r2SCAN+rVV10 gives a neutral sodium self-interstitial in Cs2NaAsBr6 (Fm-3m, No. 225) (30-atom supercell) a computed largest spacing between adjacent energy levels near the Fermi level of 2.560 eV and a computed occupied-unoccupied gap of 0.000 eV.
r2SCAN predicts that Cr substituting for Pt in L12 Fe3Pt (Pm-3m) (1 in 8) (remark: doubtful) has a lattice constant a of 3.735 Å, an average bond length at the dopant site (12 nearest neighbors) of 2.624 Å and a lattice volume change on a per-atom basis of -0.693 %.
r2SCAN predicts that the neutral gallium vacancy (site 5 of 7) in Ga7NP2As4 (P1, No. 1) (28-atom supercell) has an average nearest-neighbor outward relaxation at the defect site of -0.165 Å and a largest displacement of a host atom of 0.210 Å.
PET-OMat-S (machine-learned potential) predicts that IrCo4Pt (P-3m1, No. 164) has an E_f of 0.03 eV per atom.